Calculated properties

compound & space group & case & method & result \\
\hline
Ag1 As2 Cd1 La1 & P3m1 & gap: HSE06, wavelength: 2000, thickness: 500 & r2SCAN+rVV10 & theoretical Kane energy at the minimum direct band gap 3.47 eV \\
chalcopyrite CdSnP2 & I-42d & gap: HSE06, wavelength: 589, thickness: 500 & r2SCAN meta-GGA & theoretical Kane energy at the minimum direct band gap 3.85 eV \\
CdIn2S4 & P-3m1 & - & r2SCAN meta-GGA & theoretical Kane energy at the minimum direct band gap 0.00 eV; theoretical offset of the absorption edge above Eg 0.58 eV \\
Ba1 Ge1 H1 In1 & P3m1 & - & r2SCAN meta-GGA & theoretical Kane energy at the minimum direct band gap 10.71 eV; theoretical offset of the absorption edge above Eg 0.05 eV \\
HgCd2Br6 & P-31m & - & r2SCAN+rVV10 & theoretical Kane energy at the minimum direct band gap 0.00 eV \\
Ge1 H1 K1 Sn1 & P3m1 & - & r2SCAN meta-GGA & theoretical Kane energy at the minimum direct band gap 11.56 eV; theoretical offset of the absorption edge above Eg 0.04 eV \\
Li3 O2 P1 S2 & P21/c & gap: G0W0, wavelength: 237, thickness: 500 & r2SCAN+rVV10 & theoretical Kane energy at the minimum direct band gap 0.16 eV \\
CsBr4Cl & P21/m & - & r2SCAN+rVV10 & theoretical Kane energy at the minimum direct band gap 0.05 eV \\
As1 Ge1 Se1 & C2/m & gap: HSE06, wavelength: 589, thickness: 500 & r2SCAN+rVV10 & theoretical Kane energy at the minimum direct band gap 0.62 eV \\
Cu2 In5 Li3 O10 & P2/m & - & r2SCAN meta-GGA & theoretical Kane energy at the minimum direct band gap 0.00 eV \\
paraelectric SbSI & Pnma & - & r2SCAN+D4 & theoretical Kane energy at the minimum direct band gap 0.21 eV \\
Al1 C3 Na1 Si2 & P63/mmc & - & r2SCAN+rVV10 & theoretical Kane energy at the minimum direct band gap 1.63 eV \\
Ca1 Hg1 O2 & R-3m & - & r2SCAN+rVV10 & theoretical Kane energy at the minimum direct band gap 0.00 eV \\
AlTh2TaO8 & P2 & - & r2SCAN meta-GGA & theoretical Kane energy at the minimum direct band gap 0.10 eV \\
Cd1 O2 Sr1 & P63mc & - & r2SCAN meta-GGA & theoretical Kane energy at the minimum direct band gap 2.90 eV; theoretical offset of the absorption edge above Eg 0.07 eV \\
double perovskite Ba2MgMoO6 & - & gap: G0W0, wavelength: 589, thickness: 500 & r2SCAN meta-GGA & theoretical Kane energy at the minimum direct band gap 0.00 eV \\
Ba3SnH2 & Cmcm & gap: G0W0, wavelength: 1064, thickness: 500 & r2SCAN meta-GGA & theoretical Kane energy at the minimum direct band gap 0.86 eV \\
Ca2 Mg6 N6 Sr1 & P-3m1 & - & r2SCAN meta-GGA & theoretical Kane energy at the minimum direct band gap 3.44 eV \\
C1 Cu1 Na1 O3 & Pnma & - & r2SCAN+rVV10 & theoretical Kane energy at the minimum direct band gap 0.00 eV \\
Ge1 Mg1 P2 & P-4m2 & - & r2SCAN meta-GGA & theoretical Kane energy at the minimum direct band gap 1.57 eV; theoretical offset of the absorption edge above Eg 0.30 eV \\
Br1 Sb1 Se1 & Pnma & - & r2SCAN+rVV10 & theoretical Kane energy at the minimum direct band gap 0.15 eV \\
Ba1 Li1 P1 & P4/nmm & - & r2SCAN+rVV10 & theoretical Kane energy at the minimum direct band gap 1.92 eV \\
Br8 Th1 Zr1 & C2 & - & r2SCAN+rVV10 & theoretical Kane energy at the minimum direct band gap 0.03 eV \\
Ge3 Hg3 O17 Si5 & P1 & - & r2SCAN meta-GGA & theoretical Kane energy at the minimum direct band gap 3.29 eV \\
Cl4 Cs2 Pd1 & P4/mmm & - & r2SCAN+rVV10 & theoretical Kane energy at the minimum direct band gap 0.00 eV \\
As1 Be1 Cs1 & Imma & gap: HSE06, wavelength: 589, thickness: 500 & r2SCAN meta-GGA & theoretical Kane energy at the minimum direct band gap 0.24 eV \\
Y2O2(O2) & C2/m & gap: HSE06, wavelength: 589, thickness: 500 & r2SCAN+rVV10 & theoretical Kane energy at the minimum direct band gap 0.06 eV \\
Li1 Mo1 O6 Ta1 & R3 & - & r2SCAN meta-GGA & theoretical Kane energy at the minimum direct band gap 0.05 eV \\
Ba2 O1 Te1 & P4/nmm & - & r2SCAN meta-GGA & theoretical Kane energy at the minimum direct band gap 0.00 eV \\
La1 N2 Nb1 S1 & P4mm & gap: HSE06, wavelength: 589, thickness: 500 & DFT (PBE) & theoretical Kane energy at the minimum direct band gap 0.00 eV \\
Br2 Sn1 & Pnma & - & r2SCAN meta-GGA & theoretical Kane energy at the minimum direct band gap 1.00 eV \\
Cs2SeI6 & Fm-3m & - & r2SCAN+rVV10 & theoretical Kane energy at the minimum direct band gap 2.47 eV; theoretical offset of the absorption edge above Eg 0.35 eV \\